Calculated properties

Al8 Cr3 Ru2 in I-43m, cubic
functional: r2SCAN meta-GGA
E_f: -0.4 eV/atom

In2 Nb1 Ru1 Sn3 in P42/mcm, tetragonal
functional: r2SCAN meta-GGA
E_f: 0.1 eV/atom

Mg2Al2O5 in P-1
functional: r2SCAN meta-GGA
cell volume per atom: 9 Å³/atom

O5 Ru2 in C2/c, monoclinic
functional: r2SCAN meta-GGA
crystallographic density Dx: 6.33 g cm⁻³
ΔE vs. competing phases: -4 meV atom⁻¹
cohesion energy: 4.86 eV/atom

Ni7Fe10O24 in C2/m
functional: r2SCAN meta-GGA
energy gain of noncollinear order over the lowest collinear state: 0.0 meV per magnetic atom
energy gain of noncollinear order at fixed geometry: 0.0 meV per magnetic atom
stabilisation energy of non-coplanar magnetic order with respect to the lowest-energy planar or collinear order: 0.0 meV per magnetic atom
energy gain ΔE of the lowest spin order identified, collinear or noncollinear, vs. the candidate's own order: 0.0 meV per magnetic atom
net magnetisation per magnetic atom with non-collinear spins allowed: 0.00 μB
μ₀M (noncollinearity allowed): 0.00 T

O2 Sr1 Y1 in Pca21, orthorhombic
functional: r2SCAN meta-GGA
remark: the magnetic order is undecided
net magnetic moment μ: 0.0 μ_B/atom

Fe3 Mn12 Na1 Ni1 O36 W6 in P1, triclinic
functional: r2SCAN+U
crystallographic density Dx: 6.37 g cm⁻³
ΔE vs. competing phases: 41 meV atom⁻¹

Cu1 F6 K1 Mn1 in P42/mmc, tetragonal
functional: r2SCAN+U
calculated direct gap Eg^dir: 0.45 eV

Be7 O11 Si2 in C222, orthorhombic
functional: HSE06 hybrid DFT
calculated direct gap Eg^dir: 8.36 eV

B4C in Cc
functional: r2SCAN meta-GGA
E_f: -0.1 eV/atom
measured: B4C (R-3m): formation enthalpy = -17.1 kcal/mol (298 K)

Ni1 Sb1 Si2 in P-3, trigonal
functional: r2SCAN+rVV10
cell volume per atom: 19 Å³/atom

Cd12 Na2 S15 in P1, triclinic, start: HSE06
functional: G0W0 from HSE06
minimum direct energy gap Eg from HSE06-based G₀W₀: 2.13 eV
difference between the lowest direct and fundamental band gaps (E_dir − Eg) from G₀W₀ on top of HSE06: 0.00 eV